First-principles data

Bi$_{6}$SeO$_{12}$ in #148 by r2SCAN → mean atomic volume 15.1 Å^3/atom
BaZn$_{3}$Al$_{2}$ in #191, spin-orbit: if heavy by r2SCAN → electrical resistivity due to phonon scattering at 300 K in the direction of highest conductivity (r²SCAN plus any spin-orbit coupling correction) 17.67 μΩ-cm, resistivity anisotropy ρ$_{max}$/ρ$_{min}$ (r2SCAN, with any spin-orbit correction) 1.44, phonon-limited resistivity at 77 K from the Ziman formula (r2SCAN, including any spin-orbit correction) 4.12 μΩ-cm, r2SCAN phonon-limited temperature coefficient of resistivity α at 300 K with any correction for spin-orbit coupling 0.354 % per K, Drude momentum relaxation time of electrons at 300 K in r2SCAN, with any spin-orbit coupling correction included 9.3 fs, plasma frequency (r2SCAN, with any SOC correction) 4.88 eV
YTaO$_{4}$ in #141 by r²SCAN+rVV10 → compression modulus 143 GPa
defect chalcopyrite CdAl$_{2}$Se$_{4}$ by perturbation theory (r²SCAN) → optical dielectric constant (AMSET input) 5.6